Q: What does GGA-PBEsol give for hexagonal close-packed Mg (ε_biax = +1% in the (0001) plane)?
A: The theoretical electronic band gap is 0.0 eV.
Experiment gives unstrained Mg (hex, P63/mmc) a band gap of 0 eV (a metal, no gap).